DFT results

Crystal  Symmetry  System  Functional  Remark  Result
diffusion of the interstitial H along the Σ13 (510)[001] symmetric tilt grain boundary in diamond-cubic Si  -  charge -1  r2SCAN  not checked against measurements; no finite-size charge correction  migration energy along [001] 0.67 eV; migration energy along [1-50] 0.64 eV; lowest-direction migration energy relative to bulk 0.22 eV
the Al adatom on fcc Al(110)  -  in a larger cell of 160 sites, ideal cut  RPBE  the same calculation in r2SCAN missed its lab check; this ideal face wouldn't be stable in equilibrium  migration energy along [-110] 0.38 eV; migration energy E_m for motion across [-110] 0.38 eV
TiN (titanium nitride)  Fm-3m  vacancy-mediated Ti self-diffusion, self-diffusion  r2SCAN  not checked against measurements; activation energies built on it missed their lab check  3D migration barrier 3.86 eV
diffusion of the Si self-interstitial along the (111) twin boundary in MnP-type NiSi  -  -  r2SCAN  not checked against measurements  migration energy along [1-10] 1.61 eV; in-plane diffusion barrier normal to [1-10] 1.86 eV
intermetallic Al₃Ta  I4/mmm  vacant Al site (VAl), D022 structure  RPBE  the same calculation in r2SCAN missed its lab check on diffusion in compounds  activation energy for migration within the ab plane 1.03 eV; activation energy for diffusion in the basal plane (formation + migration), stoichiometric crystal at 300 °C 2.37 eV; migration energy in the basal plane, referenced to the lowest-energy metastable state on the migration path 0.56 eV; migration energy along the c axis 1.21 eV; activation energy for diffusion along c (formation + migration), stoichiometric crystal at 300 °C 2.56 eV
monoclinic Ga₂O₃  -  Ga-vacancy-assisted migration of Ga-site Be, path: the lowest for long-range travel along one line, charge -4  r2SCAN  the pair may not be bound; not checked against measurements  migration energy 1.65 eV
W₂C (tungsten carbide)  P-31m  Ruᵢ diffusion  r2SCAN  not checked against measurements  E_m in the (001) plane 0.77 eV; 3D migration barrier 1.71 eV; dissolution energy of Ru at the rate-limiting saddle point (reference: bulk ruthenium) 5.81 eV
NbN (niobium nitride)  P-6m2  Moᵢ diffusion  PBEsol on r2SCAN geometries  not checked against measurements  migration energy along [001] 1.69 eV; 3D migration barrier 1.90 eV; dissolution energy of Mo at the rate-limiting saddle point (reference: bulk molybdenum) 13.48 eV
NbC (niobium carbide)  Fm-3m  Coᵢ diffusion  r2SCAN  not checked against measurements; sensitive to the numerical settings  3D migration barrier 2.42 eV; dissolution energy of Co at the rate-limiting saddle point (reference: bulk cobalt) 6.22 eV
Au  Fm-3m  Ag migration by the vacancy mechanism, path: the lowest for long-range travel, on Au's site, paired with a vacancy of Au  PBEsol  -  migration energy 0.65 eV
Si atom adsorbed on Si-terminated C54-TiSi₂(111)  -  ideal cut, with a the shortest axis and c the longest  RPBE  the same calculation in r2SCAN missed its lab check on pure metals' adatoms; another, rearranged cut of this plane is lower; the path runs obliquely to this direction  migration energy along [-110] 0.63 eV; diffusion activation energy Q = E_f + E_m along [-110], stoichiometric crystal at 300 °C 0.88 eV; barrier height for diffusion in the [-110] direction (lowest metastable state on the path taken as zero) 0.43 eV; migration energy E_m for motion across [-110] 0.63 eV; diffusion activation energy normal to [-110], including the defect formation energy, for the stoichiometric crystal at 300 °C 0.88 eV; transition-state energy above the lowest-lying metastable state on the migration path across [-110] 0.43 eV
hexagonal GaN  -  Pdᵢ diffusion, path: the lowest for long-range travel within one plane, charge 0  HSE06  not checked against measurements  migration energy 0.63 eV; migration volume (positive if pressure raises the barrier) -1.5 Å³; rate of change of the diffusion barrier with equibiaxial tensile strain in the (001) plane 86 meV/%; minimum strain derivative of the migration barrier over orientations, uniaxial stress along [100] (tensile strain positive) 24 meV/%; upper limit over orientations of the slope of hopping barrier versus tensile strain, uniaxial loading along [100] 41 meV/%